DFT results

At the r²SCAN level, LaMgAu2Ga [I-4m2] shows an interband contribution to ε2 at 3 eV of 11 and an interband contribution to ε2 at 5 eV of 5.9. At the r²SCAN level, TaPd12In3 [P4/mmm, #123] shows an interband contribution to ε2 at 0.5 eV of 47, an interband contribution to ε2 at 0.75 eV of 44, an interband contribution to ε2 at 1 eV of 29, an interband contribution to ε2 at 1.25 eV of 32, an interband contribution to ε2 at 1.5 eV of 39 and an interband contribution to ε2 at 2 eV of 33. According to r²SCAN, Y4IrAl12 [Im-3m] has an interband contribution to ε2 at 0.5 eV of 80, an interband contribution to ε2 at 0.75 eV of 48, an interband contribution to ε2 at 1 eV of 36, an interband contribution to ε2 at 1.25 eV of 38, an interband contribution to ε2 at 1.5 eV of 29 and an interband contribution to ε2 at 2 eV of 25. According to r²SCAN, Y2NiPt4Ga3 [P-4m2, #115] has an interband contribution to ε2 at 0.5 eV of 77, an interband contribution to ε2 at 0.75 eV of 50, an interband contribution to ε2 at 1 eV of 39, an interband contribution to ε2 at 1.25 eV of 31, an interband contribution to ε2 at 1.5 eV of 24 and an interband contribution to ε2 at 2 eV of 17. At the r²SCAN level, BaZnSn4 [Cmcm, #63] shows an interband contribution to ε2 at 0.5 eV of 56, an interband contribution to ε2 at 0.75 eV of 40, an interband contribution to ε2 at 1 eV of 45, an interband contribution to ε2 at 1.25 eV of 38, an interband contribution to ε2 at 1.5 eV of 32 and an interband contribution to ε2 at 2 eV of 22. At the r²SCAN level, Y2NiRuZn [Imm2] shows an interband contribution to ε2 at 3 eV of 16 and an interband contribution to ε2 at 5 eV of 5.7. At the r²SCAN level, Ca6Pt5Au [Immm] shows an interband contribution to ε2 at 0.5 eV of 15, an interband contribution to ε2 at 0.75 eV of 22, an interband contribution to ε2 at 1 eV of 38, an interband contribution to ε2 at 1.25 eV of 52, an interband contribution to ε2 at 1.5 eV of 39 and an interband contribution to ε2 at 2 eV of 14. According to r²SCAN, PdInSb [F-43m] has an interband contribution to ε2 at 0.5 eV of 15, an interband contribution to ε2 at 0.75 eV of 25, an interband contribution to ε2 at 1 eV of 18, an interband contribution to ε2 at 1.25 eV of 15, an interband contribution to ε2 at 1.5 eV of 14 and an interband contribution to ε2 at 2 eV of 27. According to r²SCAN, Co2Ni5Ir [Immm, #71] has an interband contribution to ε2 at 3 eV of 15 and an interband contribution to ε2 at 5 eV of 5.0. According to r²SCAN, La2Pt7 [R-3m, #166] has an interband contribution to ε2 at 0.5 eV of 87, an interband contribution to ε2 at 0.75 eV of 51, an interband contribution to ε2 at 1 eV of 40, an interband contribution to ε2 at 1.25 eV of 34, an interband contribution to ε2 at 1.5 eV of 34 and an interband contribution to ε2 at 2 eV of 26. According to r²SCAN, BaPd2Al [Pmmn] has an interband contribution to ε2 at 3 eV of 7.6 and an interband contribution to ε2 at 5 eV of 3.7. According to r²SCAN, CoPtP [F-43m, #216] has an interband contribution to ε2 at 0.5 eV of 31, an interband contribution to ε2 at 0.75 eV of 19, an interband contribution to ε2 at 1 eV of 20, an interband contribution to ε2 at 1.25 eV of 21, an interband contribution to ε2 at 1.5 eV of 26 and an interband contribution to ε2 at 2 eV of 22.